compound	symmetry	method	result
NpCsO4	P4/mmm	r²SCAN	electron effective mass in the ab plane 8.8 m_0
CaZn5Al2	Immm	r²SCAN	unscreened free-carrier plasma energy ħω_p 5.83 eV; lowest principal unscreened plasma frequency 5.06 eV; lowest plasmon frequency 12.72 eV; −Re(ε)/Im(ε) at a wavelength of 633 nm 0.08; solar-weighted absorptance of an optically thick sample 32 %; visible light transmittance of a 10 nm film 16 %
C14H28N4O18S2V2	P-1	HSE	theoretical min. direct gap 4.00 eV
InZnHf2	I4/mmm	r²SCAN	hyperbolic bandwidth 0.00 eV; interband ε_2 averaged over 800–2500 nm 29
Zn2IrRh	Cm	r²SCAN	formation enthalpy -0.30 eV atom⁻¹
Pb2NiZr6	P-62m	r²SCAN	D(E_F) 0.86 per eV per atom
Os2KO6	Fd-3m	r²SCAN	mean Bader basin volume V_Bader of K 23.4 Å^3; mean Bader basin volume V_Bader of Os 10.2 Å^3; mean Bader basin volume V_Bader of O 13.9 Å^3
PbLiKO2	C2/m	r²SCAN+rVV10 shifted to the HSE06 gap	589 nm index of refraction with vibration direction approximately normal to (100) 2.01; refractive index at 9° from [001] at a wavelength of 589 nm 2.07; n (E ∥ b, λ = 589 nm) 2.17
YB3O6	Pca2_1	r²SCAN	energy separation ΔE to the next valence band 0.00 eV
YDy3Tl4S8	R-3m	r²SCAN+rVV10	minimum Dy–S interatomic distance 2.74 Å; minimum Y–S interatomic distance 2.75 Å; minimum Tl–S interatomic distance 3.21 Å
Pt6Ni2Co	Fmmm	r²SCAN	cobalt site moment 2.28 Bohr magnetons; nickel site moment 1.06 Bohr magnetons
Mn2CaSi4O12	P1	r²SCAN+U	∂E_g/∂p -4.2 meV/GPa; theoretical band gap volume deformation potential 0.45 eV; theoretical derivative of the smallest direct gap with respect to ln V 0.06 eV; volume scaling exponent of the magnetic moment 0.17; K 107 GPa
Ga2CuSr3	Pnma	r²SCAN	D(E_F) 0.74 per eV per atom
NiBiCaO5	P2_1/c	r²SCAN+U	largest local spin moment inside an integration sphere 1.94 Bohr magnetons; avg. spin splitting (VBM − 1 eV to VBM) 0.012 eV; average spin splitting in the lowest 1 eV of unoccupied states 0.010 eV; total energy of the lowest non-AM ordering minus that of the lowest AM ordering 0.4 meV per magnetic atom
Ir3Ge7-type Mo3Sb7	-	r²SCAN	plasma frequency 2.33 eV; Fermi velocity v_F (rms) 2.33 ×10⁵ m/s; bulk resistivity × electron mean free path 22.9 ×10⁻¹⁶ Ω m²
BiCaSr2N	P4/mmm	r²SCAN+rVV10	elastic shear modulus 44.5 GPa; Young modulus 104 GPa; Poisson's ratio 0.17; mass density 5.50 g cm⁻³; K 52.7 GPa; Ranganathan–Ostoja-Starzewski anisotropy index 0.07